K15BaO(CN2)7(OH) (space group #8)
functional: r2SCAN+rVV10
incompressibility: 36 GPa